ordered SnGeTe0.5S2.5 [P2_1, no. 4] | rVV10 | ΔH_mix relative to SnGeS3 (P21/c) and SnGeTe3 (P21/c): 28.31 meV per atom